First-principles data

[MS0] ordered Ge₁.₅Si₃.₅C (Cm), neutral Si vacancy (site 4 of 7), 36-atom supercell, elemental reference states (remark: doubtful: it includes the strain energy of another functional's geometry): formation energy E_f = 3.32 eV
[MACE-MPA-0 (machine-learned potential)] Pt₄SSe₅Te₂ (Pm), neutral S on the Pt site (next to 4 Se and 2 Te), 24-atom supercell, elemental reference states (remark: doubtful: it includes the strain energy of another functional's geometry): formation energy E_f = 2.23 eV
[PBEsol] CaGeIr₂Si (P4/nmm), neutral Ca vacancy, 30-atom supercell, elemental reference states: formation energy E_f = 3.54 eV
[PBEsol] Cr₂GaSe₄ (Fd3̄m), neutral Se on the Ga site, 28-atom supercell, elemental reference states: formation energy E_f = 1.49 eV
[PET-OMAD-S (machine-learned potential)] Al₆Sr₅ (P6̄m2), neutral Sr vacancy (5-fold site), supercell size: 33 atoms, chemical potential limit: Al-rich: formation energy E_f = 1.67 eV
[PET-OMAD-S (machine-learned potential)] Ir₇Zr (Fm3̄m), neutral H in an interstitial position, supercell size: 32 atoms, chemical potential limit: Ir-rich: formation energy E_f = 0.50 eV
[WC] LuNb₂O₈Y (P2), neutral O vacancy (site 4 of 4), 24-atom supercell, elemental reference states (remark: doubtful: it includes the strain energy of another functional's geometry): formation energy E_f = 6.57 eV
[optB86b-vdW] Ru2Cl5I (Amm2), neutral Ru vacancy, 32-atom cell, from the pure elements (remark: doubtful: it includes the strain energy of another functional's geometry): formation energy E_f = 1.51 eV